When the gas-phase dissociative electron attachment e⁻ + TaF5(NMe3) → TaF4(NMe3) + F⁻ is calculated with PBE0-D3(BJ)//ωB97X-D3(BJ) (remark: not checked against measurements), the thermodynamic threshold energy at 0 K is 2.88 eV.
We ran CCSD(T)//ωB97X-D3(BJ) on the gas-phase dissociative electron attachment e⁻ + PCl2Br → PCl2 + Br⁻ (remark: not checked against measurements) and found that its thermodynamic threshold energy at 0 K is -0.70 eV.
We ran r2SCAN-D4//ωB97X-D3(BJ) on the gas-phase electron-impact dissociative ionization e + GeCl(OH)3 → Ge(OH)3⁺ + Cl + 2e (remark: not checked against measurements) and found that its thermodynamic threshold energy at 0 K is 11.82 eV.
We ran ωB97M-V//ωB97X-D3(BJ) on the gas-phase dissociative ionization e⁻ + acnac → CH3C(O)CHC(CH3)NCH2⁺ + H + 2 e⁻ (parent molecule: the neutral radical of the 4-methylamino-3-penten-2-onato ligand) (remark: not checked against measurements) and found that its thermodynamic threshold energy at 0 K is 9.97 eV.
When the gas-phase dissociative electron attachment e⁻ + BH(AsH3) → B(AsH3)⁻ (as loosely held pieces) + H is calculated with B2GP-PLYP-D3(BJ)//ωB97X-D3(BJ) (remark: not checked against measurements; a ground state's spin is unsure; a species has a lower, rearranged form; the neutral has a lower form), the thermodynamic threshold energy at 0 K is 2.74 eV.
We ran B2GP-PLYP-D3(BJ)//ωB97X-D3(BJ) on the gas-phase dissociative electron attachment e⁻ + HfF4(NCMe) → HfF3(NCMe) + F⁻ (NCMe: acetonitrile) (remark: not checked against measurements) and found that its thermodynamic threshold energy at 0 K is 3.25 eV.
We ran r2SCAN-D4//ωB97X-D3(BJ) on the CBr + I⁻ channel of DEA to gaseous CBrI (remark: not checked against measurements) and found that its thermodynamic threshold energy at 0 K is -0.91 eV.
When the gas-phase dissociative electron attachment e⁻ + ZrCl3(NCO) → ZrCl2(NCO)⁻ + Cl is calculated with ωB97M-V//ωB97X-D3(BJ) (remark: not checked against measurements; a ground state's spin is unsure; spin-contaminated), the thermodynamic threshold energy at 0 K is 3.46 eV.
We ran r2SCAN-D4//ωB97X-D3(BJ) on the gas-phase dissociative electron attachment e⁻ + GaHMe2 → GaMe2 + H⁻ (remark: not checked against measurements) and found that its thermodynamic threshold energy at 0 K is 2.64 eV.
When the gas-phase dissociative ionization e⁻ + AlMe2(SiMe3) → AlMe(SiMe3)⁺ + CH3 + 2 e⁻ is calculated with CCSD(T)//ωB97X-D3(BJ) (remark: not checked against measurements), the thermodynamic threshold energy at 0 K is 9.13 eV.
When O atom elimination from FeOCl2 upon gas-phase electron capture to leave the FeCl2⁻ anion is calculated with r2SCAN-D4//ωB97X-D3(BJ) (remark: not checked against measurements), the thermodynamic threshold energy at 0 K is 1.17 eV.
When the gas-phase dissociative electron attachment e⁻ + SnCl2(NMe2)2 → SnCl2(NMe2)⁻ + NMe2 is calculated with PBE0-D3(BJ)//ωB97X-D3(BJ) (remark: not checked against measurements), the thermodynamic threshold energy at 0 K is -1.02 eV.
We ran ωB97M-V//ωB97X-D3(BJ) on the gas-phase ion-pair formation e⁻ + n-C5H12 → CH3CH2CH2CH2CH2⁺ (rearranged) + H⁻ + e⁻ (parent molecule: pentane) (remark: not checked against measurements) and found that its thermodynamic threshold energy at 0 K is 10.36 eV.
We ran PBE0-D3(BJ)//ωB97X-D3(BJ) on the gas-phase ion-pair formation e⁻ + RhCl(PF3)2 → RhCl(PF3)⁻ + PF3⁺ + e⁻ (remark: not checked against measurements) and found that its thermodynamic threshold energy at 0 K is 10.25 eV.
We ran B2GP-PLYP-D3(BJ)//ωB97X-D3(BJ) on dissociative electron attachment to gas-phase CF3CHFCHF2 forming CF3⁻ and CHF2CHF (parent molecule: 1,1,1,2,3,3-hexafluoropropane) (remark: not checked against measurements) and found that its thermodynamic threshold energy at 0 K is 2.25 eV.
We ran r2SCAN-D4//ωB97X-D3(BJ) on F atom elimination from CH2FCN upon gas-phase electron capture to leave the CH2CN⁻ anion (parent molecule: fluoroacetonitrile) (remark: not checked against measurements) and found that its thermodynamic threshold energy at 0 K is 2.55 eV.
When the gas-phase dissociative electron attachment e⁻ + ZnMe(O2CH) → Zn(O2CH) + CH3⁻ is calculated with r2SCAN-D4//ωB97X-D3(BJ) (remark: not checked against measurements), the thermodynamic threshold energy at 0 K is 3.04 eV.
We ran PBE0-D3(BJ)//ωB97X-D3(BJ) on the gas-phase ion-pair formation e⁻ + Al(OSiH3) → Al⁺ + SiH3O⁻ + e⁻ (remark: not checked against measurements) and found that its thermodynamic threshold energy at 0 K is 8.72 eV.
We ran r2SCAN-D4//ωB97X-D3(BJ) on the gas-phase dissociative electron attachment e⁻ + BMe2(SiCl3) → BMe2⁻ + SiCl3 (remark: not checked against measurements) and found that its thermodynamic threshold energy at 0 K is 3.66 eV.
When the reaction Ag(NH3)(g) + e⁻ → Ag(g) + NH3⁺(g) + 2e⁻ is calculated with B2GP-PLYP-D3(BJ)//ωB97X-D3(BJ) (remark: not checked against measurements), the thermodynamic threshold energy at 0 K is 10.28 eV.
When dissociative electron attachment to gas-phase AgBr yielding Br⁻ and Ag is calculated with ωB97M-V//ωB97X-D3(BJ) (remark: not checked against measurements), the thermodynamic threshold energy at 0 K is -0.37 eV.
When the gas-phase dissociative ionization e⁻ + ZrCl2(NH2)2 → ZrCl2(NH2) + NH2⁺ + 2 e⁻ is calculated with r2SCAN-D4//ωB97X-D3(BJ) (remark: not checked against measurements), the thermodynamic threshold energy at 0 K is 15.15 eV.
We ran ωB97M-V//ωB97X-D3(BJ) on the gas-phase dissociative electron attachment e⁻ + C2F5Br → CF2BrCF2 + F⁻ (parent molecule: bromopentafluoroethane) (remark: not checked against measurements) and found that its thermodynamic threshold energy at 0 K is 1.96 eV.
When the gas-phase ion-pair formation e⁻ + RhCp(CO)(py) → Rh(CO)(py)⁺ + Cp⁻ + e⁻ (py: pyridine) is calculated with B2GP-PLYP-D3(BJ)//ωB97X-D3(BJ) (remark: not checked against measurements; a ground state's spin is unsure), the thermodynamic threshold energy at 0 K is 8.14 eV.
We ran B2GP-PLYP-D3(BJ)//ωB97X-D3(BJ) on electron ionization of gaseous ZnS with loss of a neutral sulfur atom to leave Zn⁺ + 2e⁻ (remark: not checked against measurements) and found that its thermodynamic threshold energy at 0 K is 10.64 eV.
When the TiH2Cl + Cl⁻ channel of DEA to gaseous TiH2Cl2 is calculated with PBE0-D3(BJ)//ωB97X-D3(BJ) (remark: not checked against measurements), the thermodynamic threshold energy at 0 K is 0.79 eV.
When I atom elimination from CI4 upon gas-phase electron capture to leave the CI3⁻ anion is calculated with ωB97M-V//ωB97X-D3(BJ) (remark: not checked against measurements), the thermodynamic threshold energy at 0 K is -0.83 eV.
We ran ωB97M-V//ωB97X-D3(BJ) on the gas-phase dissociative ionization e⁻ + tBuCHO → tBu + HCO⁺ + 2 e⁻ (parent molecule: 2,2-dimethylpropanal) and found that its thermodynamic threshold energy at 0 K is 11.59 eV.
We ran CCSD(T)//ωB97X-D3(BJ) on the gas-phase dissociative electron attachment e⁻ + Si(nPr)F2 → SiF2⁻ + nPr (remark: not checked against measurements) and found that its thermodynamic threshold energy at 0 K is 1.36 eV.
We ran PBE0-D3(BJ)//ωB97X-D3(BJ) on the gas-phase dissociative electron attachment e⁻ + TaPhF4 → TaF4 + Ph⁻ (remark: not checked against measurements) and found that its thermodynamic threshold energy at 0 K is 2.53 eV.
We ran r2SCAN-D4//ωB97X-D3(BJ) on the gas-phase dissociative electron attachment e⁻ + LaCp → La + Cp⁻ (remark: not checked against measurements; a ground state's spin is unsure; an atom's spin-orbit lowering may be too small) and found that its thermodynamic threshold energy at 0 K is 2.29 eV.
We ran r2SCAN-D4//ωB97X-D3(BJ) on the ionizing collision of an electron with a free TeOF3 molecule producing TeF3 + O⁺ + 2e (remark: not checked against measurements) and found that its thermodynamic threshold energy at 0 K is 16.83 eV.